| Formula | Case | Method | Remark | Result |
|---|---|---|---|---|
| OSiO adsorbed on Ru(0001) | - | r2SCAN+rVV10//rev-vdW-DF2 | the same calculation in rev-vdW-DF2 missed its lab check | formation energy (against H2O(g), SiH4(g) and H2(g)) -2.07 eV |
| CF₂C(O)CHC(CF₃)O/θ-CuAl₂(001) (Al-terminated) | - | rev-vdW-DF2 | this method missed its lab check | formation energy (against H2O(g), CH4(g), HF(g) and H2(g)) 6.24 eV |
| CCC on Ni-terminated δ-Ni₂Si(100), axes b < a < c | - | r2SCAN+rVV10//rev-vdW-DF2 | the same calculation in rev-vdW-DF2 missed its lab check | formation energy (against CH4(g) and H2(g)) 6.80 eV |
| MoCp(CO)2 adsorbed on Mo(111) | - | r2SCAN+rVV10//rev-vdW-DF2 | the same calculation in rev-vdW-DF2 missed its lab check | formation energy (against Mo(s), CH4(g), H2O(g) and H2(g)) 6.18 eV |
| SiH3SiH2SiH2 adsorbed on Si-terminated NbSi2(10-12) | - | optB88-vdW//rev-vdW-DF2 | the same calculation in rev-vdW-DF2 missed its lab check; some starts fell apart, so it may be short-lived | formation energy (against SiH4(g) and H2(g)) -1.41 eV |
| Ta(NH₃)Br₄ adsorbed on the nitrogen-terminated (101̄1) face of epsilon-phase TaN | - | rev-vdW-DF2 | this method missed its lab check; some starts fell apart, so it may be short-lived | formation energy (against Ta(s), HBr(g), NH3(g) and H2(g)) -8.47 eV |
| a-In-Zn-O (In:Zn = 1:1) containing an O_i defect | at a site where it rests at charge 0 as a peroxide ion, with O bonded to In at 2.19 Å, In at 2.23 Å, In at 2.30 Å, and O bonded to Zn at 1.99 Å, In at 2.27 Å, Fermi level at the conduction band minimum, against ½O2 | HISS | a learned potential made the glass; not checked against measurements, and a related check on crystals missed; one site in one model; includes a lasting rearrangement of the glass | formation energy (charge -2) -1.51 eV |
| Ti(CH₃CH(CH₂)CH₃)I3 surface species on the Al-terminated (110) facet of Al₃Ti | - | r2SCAN+rVV10//rev-vdW-DF2 | the same calculation in rev-vdW-DF2 missed its lab check; may include the slab's own magnetism | formation energy (against Ti(s), CH4(g), HI(g) and H2(g)) -3.25 eV |
| CH₃CHC/Rh(211) | - | rev-vdW-DF2 | this method missed its lab check | formation energy (against CH4(g) and H2(g)) 1.91 eV |
| H at an O vacancy site in amorphous Ga Zn oxide with Ga and Zn in the atomic ratio 2:1 | mean over 8 sites with 3 Ga around the site, Fermi level at the conduction band minimum, against ½O2 and ½H2 | hybrid DFT (HSE06) | a learned potential made the glass; not checked against measurements | formation energy (charge +1) 4.34 eV |
| near-interfacial H_i defect in an a-Al₂O₃/a-InGaZnO₄ stack | depth of 0.1 Å in amorphous Al₂O₃ from interface 2, 1 O neighbor(s) in charge state +1, 1 Ga neighbor(s) in charge state -1, EF = E_VBM of a-InGaZnO₄, referenced to molecular H₂ | HISS | one site in one model; not checked against measurements | formation energy (charge -1) 5.04 eV |
| RuCp adsorbed on Al-terminated RuAl(100) | - | RPBE//rev-vdW-DF2 | the same calculation in rev-vdW-DF2 missed its lab check | formation energy (against Ru(s), CH4(g) and H2(g)) 5.67 eV |
| adsorbed COH on Hf/N-terminated HfN(100) | - | r2SCAN+rVV10//rev-vdW-DF2 | the same calculation in rev-vdW-DF2 missed its lab check; the program warned about an electronic state | formation energy (against CH4(g), H2O(g) and H2(g)) 2.68 eV |
| substitutional Cl at the O site in a-InGaZnO with In:Ga:Zn = 2:3:1 | O site originally coordinated by Ga (1.83 Å) and two In (2.01, 2.33 Å), EF at the CBM, referenced to ½Cl₂ and ½O₂ | DD-PBE0 | a learned potential made the glass; not checked against measurements; one site in one model | formation energy (charge +1) 2.79 eV |
| fluorine incorporated in place of oxygen in an amorphous In-Zn-O network (In-to-Zn ratio of 2 to 1) | O site with In nearest neighbors at 2.07, 2.15, 2.23 and 2.52 Å before doping, EC − EF = 0, energies referred to ½F₂ and ½O₂ | DFT (r2SCAN) | a learned potential made the glass; not checked against measurements; one site in one model; the ion has left its site, so it's more like an interstitial near a neutral vacancy; in a larger cell the conduction band may take its electrons | formation energy (charge -1) 0.78 eV |
| adsorbed IrI on Al/Ir-terminated IrAl(110) | - | rev-vdW-DF2 | this method missed its lab check | formation energy (against Ir(s), HI(g) and H2(g)) -0.26 eV |